Relaxed structures from a DFT study of cyclo[C(CH2CH3)CH2CH2CH2CH] adsorbed on Co/Si-terminated CoSi2(110)

They can include metastable forms and reference structures, such as a clean host or a free molecule. Learned potentials proposed many of the starting structures, and made any amorphous part.

A slab (C7Co30H12Si60), relaxed in rev-vdW-DF2 with the first 54 atoms held:
109
Lattice="11.3475 0 0 -3.7825 10.6985 0 0 0 25" pbc="T T F"
Co 0 0 6
Si 6.935 0.446 6
Si 9.456 1.337 6
Co 5.043 1.783 6
Si 0.63 2.229 6
Si 3.152 3.12 6
Co -1.261 3.566 6
Si 5.674 4.012 6
Si 8.195 4.904 6
Co 3.783 5.349 6
Si -0.63 5.795 6
Si 1.891 6.687 6
Co -2.522 7.132 6
Si 4.413 7.578 6
Si 6.935 8.47 6
Co 2.522 8.915 6
Si -1.891 9.361 6
Si 0.63 10.253 6
Si 1.261 0.446 7.891
Co 8.195 0.892 7.891
Si 3.783 1.337 7.891
Si 6.304 2.229 7.891
Co 1.891 2.675 7.891
Si 8.826 3.12 7.891
Si 0 4.012 7.891
Co 6.935 4.458 7.891
Si 2.522 4.904 7.891
Si 5.043 5.795 7.891
Co 0.63 6.241 7.891
Si 7.565 6.687 7.891
Si -1.261 7.578 7.891
Co 5.674 8.024 7.891
Si 1.261 8.47 7.891
Si 3.782 9.361 7.891
Co -0.63 9.807 7.891
Si 6.304 10.253 7.891
Co 0 0 9.783
Si 6.935 0.446 9.783
Si 9.456 1.337 9.783
Co 5.043 1.783 9.783
Si 0.63 2.229 9.783
Si 3.152 3.12 9.783
Co -1.261 3.566 9.783
Si 5.674 4.012 9.783
Si 8.195 4.904 9.783
Co 3.783 5.349 9.783
Si -0.63 5.795 9.783
Si 1.891 6.687 9.783
Co -2.522 7.132 9.783
Si 4.413 7.578 9.783
Si 6.935 8.47 9.783
Co 2.522 8.915 9.783
Si -1.891 9.361 9.783
Si 0.63 10.253 9.783
Si 3.759 1.333 11.63
Co 1.91 2.688 11.628
Si 0.025 4.013 11.645
Co 0.588 6.233 11.614
Co 5.672 8.021 11.57
Co -0.6 9.809 11.603
Si 1.293 0.447 11.671
Co 8.204 0.875 11.723
Si 6.305 2.244 11.703
Si 8.818 3.127 11.704
Si 2.502 4.932 11.706
Si 5.019 5.797 11.747
Si 7.563 6.701 11.721
Si -1.256 7.605 11.664
Si 1.267 8.439 11.681
Si 3.783 9.317 11.676
Si 6.338 10.228 11.685
Co 6.931 4.468 11.792
Si 6.782 0.295 13.414
Si 9.684 1.348 13.431
Co 4.945 1.691 13.458
Co -1.167 3.587 13.479
Co -2.519 7.425 13.508
Si 4.54 7.64 13.54
Si 0.711 2.181 13.583
Si 3.126 3.177 13.569
Si 5.529 3.972 13.609
Si 8.292 5.055 13.604
Co 3.642 5.5 13.597
Si -0.708 5.906 13.609
Si 1.611 6.616 13.639
Si 6.782 8.464 13.561
Co 2.54 8.735 13.556
Si 0.669 10.137 13.602
Co -3.656 10.58 13.552
Si -1.622 9.505 13.664
H 7.649 2.451 14.861
C 6.315 4.091 15.402
C 7.432 5.153 15.356
H 7.032 6.18 15.418
H 3.704 5.528 15.563
C 7.136 2.83 15.762
H 6.503 2.013 16.142
H 9.412 5.11 16.34
H 5.012 6.489 16.338
C 4.417 5.568 16.432
H 4.597 3.429 16.518
C 5.263 4.311 16.508
C 8.368 4.821 16.538
H 9.156 2.758 16.603
C 8.211 3.298 16.771
H 3.763 5.667 17.311
H 8.05 5.389 17.428
H 5.787 4.301 17.483
H 7.903 3.088 17.806

A slab (C7Co30H12Si60), relaxed in rev-vdW-DF2 with the first 54 atoms held:
109
Lattice="11.3475 0 0 -3.7825 10.6985 0 0 0 25" pbc="T T F"
Co 0 0 6
Si 6.935 0.446 6
Si 9.456 1.337 6
Co 5.043 1.783 6
Si 0.63 2.229 6
Si 3.152 3.12 6
Co -1.261 3.566 6
Si 5.674 4.012 6
Si 8.195 4.904 6
Co 3.783 5.349 6
Si -0.63 5.795 6
Si 1.891 6.687 6
Co -2.522 7.132 6
Si 4.413 7.578 6
Si 6.935 8.47 6
Co 2.522 8.915 6
Si -1.891 9.361 6
Si 0.63 10.253 6
Si 1.261 0.446 7.891
Co 8.195 0.892 7.891
Si 3.783 1.337 7.891
Si 6.304 2.229 7.891
Co 1.891 2.675 7.891
Si 8.826 3.12 7.891
Si 0 4.012 7.891
Co 6.935 4.458 7.891
Si 2.522 4.904 7.891
Si 5.043 5.795 7.891
Co 0.63 6.241 7.891
Si 7.565 6.687 7.891
Si -1.261 7.578 7.891
Co 5.674 8.024 7.891
Si 1.261 8.47 7.891
Si 3.782 9.361 7.891
Co -0.63 9.807 7.891
Si 6.304 10.253 7.891
Co 0 0 9.783
Si 6.935 0.446 9.783
Si 9.456 1.337 9.783
Co 5.043 1.783 9.783
Si 0.63 2.229 9.783
Si 3.152 3.12 9.783
Co -1.261 3.566 9.783
Si 5.674 4.012 9.783
Si 8.195 4.904 9.783
Co 3.783 5.349 9.783
Si -0.63 5.795 9.783
Si 1.891 6.687 9.783
Co -2.522 7.132 9.783
Si 4.413 7.578 9.783
Si 6.935 8.47 9.783
Co 2.522 8.915 9.783
Si -1.891 9.361 9.783
Si 0.63 10.253 9.783
Co 8.163 0.889 11.604
Co 1.889 2.671 11.575
Co 6.981 4.462 11.611
Co 5.655 8.019 11.634
Si 3.798 9.367 11.637
Si 1.227 0.459 11.695
Si 3.783 1.384 11.687
Si 6.298 2.259 11.683
Si 8.826 3.091 11.669
Si -0.001 4 11.723
Si 2.539 4.89 11.733
Si 5.083 5.771 11.67
Si 7.547 6.688 11.65
Si -1.25 7.583 11.7
Si 1.259 8.457 11.705
Co -0.631 9.83 11.706
Si 6.275 10.26 11.679
Co 0.638 6.234 11.787
Si 0.76 10.401 13.447
Co 10.076 3.302 13.517
Co 3.958 5.155 13.536
Co 8.743 7.13 13.482
Si 4.423 7.472 13.546
Co 2.607 8.994 13.466
Si -2.069 9.359 13.464
Co 11.23 0.102 13.565
Si 6.886 0.558 13.595
Si 9.202 1.204 13.648
Co 5.017 1.988 13.56
Si 0.762 2.23 13.552
Si 2.994 3.063 13.582
Si 8.273 4.819 13.59
Si -0.73 5.677 13.585
Si 2.048 6.69 13.624
Si 6.875 8.519 13.564
Si 5.985 4.087 13.668
H 0.084 8.26 15.167
C 0.066 5.564 15.349
C 1.313 6.484 15.428
H 0.37 4.51 15.466
H 2.926 5.095 15.865
C 0.684 7.786 15.966
H -1.906 6.213 16.112
H 3.851 7.487 16.295
H 1.424 8.53 16.298
C 2.36 5.883 16.404
C -0.889 6.018 16.494
C 3.337 6.865 17.045
C -0.27 7.311 17.069
H 1.821 5.343 17.205
H -0.991 5.231 17.257
H -1.029 8.069 17.314
H 4.11 6.32 17.606
H 2.832 7.544 17.747
H 0.291 7.098 17.992

A slab (C7Co30H12Si60), relaxed in rev-vdW-DF2 with the first 54 atoms held:
109
Lattice="11.3475 0 0 -3.7825 10.6985 0 0 0 25" pbc="T T F"
Co 0 0 6
Si 6.935 0.446 6
Si 9.456 1.337 6
Co 5.043 1.783 6
Si 0.63 2.229 6
Si 3.152 3.12 6
Co -1.261 3.566 6
Si 5.674 4.012 6
Si 8.195 4.904 6
Co 3.783 5.349 6
Si -0.63 5.795 6
Si 1.891 6.687 6
Co -2.522 7.132 6
Si 4.413 7.578 6
Si 6.935 8.47 6
Co 2.522 8.915 6
Si -1.891 9.361 6
Si 0.63 10.253 6
Si 1.261 0.446 7.891
Co 8.195 0.892 7.891
Si 3.783 1.337 7.891
Si 6.304 2.229 7.891
Co 1.891 2.675 7.891
Si 8.826 3.12 7.891
Si 0 4.012 7.891
Co 6.935 4.458 7.891
Si 2.522 4.904 7.891
Si 5.043 5.795 7.891
Co 0.63 6.241 7.891
Si 7.565 6.687 7.891
Si -1.261 7.578 7.891
Co 5.674 8.024 7.891
Si 1.261 8.47 7.891
Si 3.782 9.361 7.891
Co -0.63 9.807 7.891
Si 6.304 10.253 7.891
Co 0 0 9.783
Si 6.935 0.446 9.783
Si 9.456 1.337 9.783
Co 5.043 1.783 9.783
Si 0.63 2.229 9.783
Si 3.152 3.12 9.783
Co -1.261 3.566 9.783
Si 5.674 4.012 9.783
Si 8.195 4.904 9.783
Co 3.783 5.349 9.783
Si -0.63 5.795 9.783
Si 1.891 6.687 9.783
Co -2.522 7.132 9.783
Si 4.413 7.578 9.783
Si 6.935 8.47 9.783
Co 2.522 8.915 9.783
Si -1.891 9.361 9.783
Si 0.63 10.253 9.783
Si 1.291 0.443 11.629
Co 1.843 2.676 11.608
Co 6.935 4.456 11.576
Co 0.659 6.243 11.596
Co -0.61 9.803 11.638
Si 3.731 1.353 11.653
Si 6.277 2.235 11.729
Si 8.819 3.133 11.728
Si -0.014 4.042 11.683
Si 2.52 4.88 11.679
Si 5.036 5.76 11.691
Si 7.601 6.653 11.689
Si -1.232 7.564 11.681
Co 5.681 8.003 11.715
Si 1.255 8.464 11.655
Si 3.794 9.369 11.699
Si 6.298 10.259 11.708
Co 8.194 0.901 11.787
Si 7.156 8.448 13.428
Co 4.798 1.993 13.515
Co -1.287 3.797 13.538
Si 5.785 4.082 13.549
Si 4.278 7.458 13.473
Co 2.46 8.885 13.483
Co -3.641 10.679 13.461
Si 6.749 0.501 13.585
Si 9.573 1.395 13.625
Si 0.536 2.307 13.564
Si 8.033 4.858 13.592
Co 3.78 5.17 13.557
Si -0.367 5.896 13.638
Si 1.922 6.616 13.583
Co -2.402 6.977 13.563
Si -1.8 9.265 13.588
Si 0.602 10.367 13.573
Si 2.799 3.074 13.696
H 5.158 9.631 15.126
C 7.325 1.088 15.341
C 8.874 1.083 15.422
H 6.946 2.119 15.446
H 9.347 3.155 15.885
C 5.357 10.354 15.938
H 2.302 10.137 16.139
H 0.165 1.76 16.285
H 6.392 10.188 16.27
C 9.362 2.176 16.412
C 6.829 0.17 16.498
C -0.613 1.954 17.041
C 4.305 10.151 17.037
H 8.612 2.28 17.218
H 4.126 9.085 17.244
H 6.327 0.762 17.279
H -0.305 2.843 17.611
H 10.73 1.099 17.735
H 4.644 10.613 17.978

A slab (C7Co30H12Si60), relaxed in rev-vdW-DF2 with the first 54 atoms held:
109
Lattice="11.3475 0 0 -3.7825 10.6985 0 0 0 25" pbc="T T F"
Co 0 0 6
Si 6.935 0.446 6
Si 9.456 1.337 6
Co 5.043 1.783 6
Si 0.63 2.229 6
Si 3.152 3.12 6
Co -1.261 3.566 6
Si 5.674 4.012 6
Si 8.195 4.904 6
Co 3.783 5.349 6
Si -0.63 5.795 6
Si 1.891 6.687 6
Co -2.522 7.132 6
Si 4.413 7.578 6
Si 6.935 8.47 6
Co 2.522 8.915 6
Si -1.891 9.361 6
Si 0.63 10.253 6
Si 1.261 0.446 7.891
Co 8.195 0.892 7.891
Si 3.783 1.337 7.891
Si 6.304 2.229 7.891
Co 1.891 2.675 7.891
Si 8.826 3.12 7.891
Si 0 4.012 7.891
Co 6.935 4.458 7.891
Si 2.522 4.904 7.891
Si 5.043 5.795 7.891
Co 0.63 6.241 7.891
Si 7.565 6.687 7.891
Si -1.261 7.578 7.891
Co 5.674 8.024 7.891
Si 1.261 8.47 7.891
Si 3.782 9.361 7.891
Co -0.63 9.807 7.891
Si 6.304 10.253 7.891
Co 0 0 9.783
Si 6.935 0.446 9.783
Si 9.456 1.337 9.783
Co 5.043 1.783 9.783
Si 0.63 2.229 9.783
Si 3.152 3.12 9.783
Co -1.261 3.566 9.783
Si 5.674 4.012 9.783
Si 8.195 4.904 9.783
Co 3.783 5.349 9.783
Si -0.63 5.795 9.783
Si 1.891 6.687 9.783
Co -2.522 7.132 9.783
Si 4.413 7.578 9.783
Si 6.935 8.47 9.783
Co 2.522 8.915 9.783
Si -1.891 9.361 9.783
Si 0.63 10.253 9.783
Co 8.161 0.911 11.609
Co 6.916 4.421 11.607
Co 5.688 8.02 11.606
Si 1.241 0.437 11.688
Si 3.816 1.341 11.719
Co 1.912 2.669 11.728
Si 8.825 3.12 11.693
Si -0.012 4.015 11.686
Si 2.525 4.933 11.676
Si 5.053 5.791 11.675
Co 0.621 6.24 11.659
Si 7.562 6.659 11.682
Si -1.274 7.571 11.69
Si 1.28 8.448 11.668
Si 3.795 9.363 11.667
Co -0.614 9.823 11.745
Si 6.272 10.261 11.67
Si 6.247 2.216 11.797
Si 0.477 2.187 13.443
Si 3.29 3.2 13.416
Si 8.103 4.881 13.547
Co 3.821 5.373 13.537
Si -0.654 5.786 13.513
Si 1.944 6.701 13.517
Si 4.47 7.605 13.539
Co 2.554 8.921 13.523
Si -2.032 9.299 13.458
Si 0.768 10.308 13.473
Co 7.5 10.68 13.534
Si 7.033 0.435 13.559
Si 9.37 1.323 13.58
Co 10.05 3.58 13.56
Si 5.759 4.043 13.618
Co 8.801 7.092 13.556
Si 6.867 8.426 13.566
Co 5.037 1.794 13.859
H 2.171 0.468 15.531
C 4.383 0.757 15.621
H 2.296 2.88 15.559
H 7.721 3.36 15.844
H 1.106 10.5 15.835
C 5.149 1.939 15.958
C 2.966 0.891 16.166
H 7.075 0.967 16.164
H 4.317 3.978 16.283
C 2.782 2.391 16.428
C 4.203 2.938 16.634
C 6.49 1.762 16.654
C 7.347 3.01 16.817
H 2.935 0.331 17.119
H 2.115 2.597 17.278
H 6.786 3.837 17.277
H 8.22 2.798 17.452
H 6.242 1.373 17.665
H 4.451 2.943 17.713

A slab (C7Co30H12Si60), relaxed in rev-vdW-DF2 with the first 54 atoms held:
109
Lattice="11.3475 0 0 -3.7825 10.6985 0 0 0 25" pbc="T T F"
Co 0 0 6
Si 6.935 0.446 6
Si 9.456 1.337 6
Co 5.043 1.783 6
Si 0.63 2.229 6
Si 3.152 3.12 6
Co -1.261 3.566 6
Si 5.674 4.012 6
Si 8.195 4.904 6
Co 3.783 5.349 6
Si -0.63 5.795 6
Si 1.891 6.687 6
Co -2.522 7.132 6
Si 4.413 7.578 6
Si 6.935 8.47 6
Co 2.522 8.915 6
Si -1.891 9.361 6
Si 0.63 10.253 6
Si 1.261 0.446 7.891
Co 8.195 0.892 7.891
Si 3.783 1.337 7.891
Si 6.304 2.229 7.891
Co 1.891 2.675 7.891
Si 8.826 3.12 7.891
Si 0 4.012 7.891
Co 6.935 4.458 7.891
Si 2.522 4.904 7.891
Si 5.043 5.795 7.891
Co 0.63 6.241 7.891
Si 7.565 6.687 7.891
Si -1.261 7.578 7.891
Co 5.674 8.024 7.891
Si 1.261 8.47 7.891
Si 3.782 9.361 7.891
Co -0.63 9.807 7.891
Si 6.304 10.253 7.891
Co 0 0 9.783
Si 6.935 0.446 9.783
Si 9.456 1.337 9.783
Co 5.043 1.783 9.783
Si 0.63 2.229 9.783
Si 3.152 3.12 9.783
Co -1.261 3.566 9.783
Si 5.674 4.012 9.783
Si 8.195 4.904 9.783
Co 3.783 5.349 9.783
Si -0.63 5.795 9.783
Si 1.891 6.687 9.783
Co -2.522 7.132 9.783
Si 4.413 7.578 9.783
Si 6.935 8.47 9.783
Co 2.522 8.915 9.783
Si -1.891 9.361 9.783
Si 0.63 10.253 9.783
Co 1.92 2.656 11.607
Co 0.619 6.24 11.611
Co -0.619 9.837 11.612
Si 1.257 0.444 11.697
Co 8.169 0.899 11.684
Si 6.259 2.208 11.747
Si 8.846 3.119 11.691
Si 0.019 4.001 11.686
Co 6.923 4.439 11.714
Si 2.514 4.899 11.675
Si 5.026 5.812 11.675
Si 7.577 6.686 11.685
Si -1.258 7.602 11.681
Co 5.685 8.03 11.671
Si 1.258 8.467 11.678
Si 3.776 9.348 11.677
Si 6.31 10.266 11.691
Si 3.834 1.356 11.792
Si 5.553 3.999 13.445
Si 6.861 0.422 13.497
Si 9.513 1.348 13.505
Si 8.322 4.944 13.467
Co 3.744 5.347 13.537
Si 1.839 6.677 13.536
Co -2.492 7.154 13.547
Si 4.36 7.556 13.507
Si 6.993 8.49 13.5
Co 2.507 8.91 13.541
Co 0.019 0.012 13.564
Si 0.711 2.257 13.566
Si 3.075 3.108 13.582
Co -1.219 3.559 13.554
Si -0.568 5.816 13.56
Si -1.825 9.389 13.566
Si 0.572 10.184 13.554
Co 5.033 1.803 13.849
H 6.526 4.261 15.676
H 2.997 0.502 15.756
C 5.723 1.406 15.866
H 7.791 2.223 15.901
H 5.778 0.319 15.984
C 4.478 2.062 16.01
H 4.155 4.253 16.1
H 2.349 2.032 16.335
C 3.209 1.346 16.428
C 6.84 2.249 16.456
C 4.721 3.447 16.604
C 6.243 3.66 16.563
H 6.623 4.221 17.429
H 7.052 1.846 17.465
H 4.361 3.425 17.648
C 3.297 0.816 17.867
H 4.109 0.079 17.965
H 2.356 0.32 18.144
H 3.478 1.619 18.597
